r2SCAN+U+rVV10 gives Hg2MnF6 (C2/m) a magnetization M of 0.5 μ_B/atom.
r2SCAN+U predicts that TiGeMoO6 (P4_2nm, No. 102) has a magnetization M of 0.0 μ_B/atom.
r2SCAN meta-GGA predicts that Sr4O3 (P4/nmm, No. 129) has a magnetization M of 0.0 μ_B/atom.
r2SCAN meta-GGA predicts that NbIn5Al (P2/m, No. 10) has a magnetization M of 0.0 μ_B/atom.
r2SCAN meta-GGA predicts that Sc2GaN3 (Pmn2_1, No. 31) has a magnetization M of 0.0 μ_B/atom.
r2SCAN meta-GGA predicts that La3Co8Tl2 (P-3m1) (remark: the magnetic order is undecided) has a magnetization M of 0.8 μ_B/atom.
r2SCAN meta-GGA predicts that BaMo2O6 (C2/m) has a magnetization M of 0.0 μ_B/atom.
r2SCAN+rVV10 gives Ga3S4 (Pnnm, No. 58) a magnetization M of 0.0 μ_B/atom.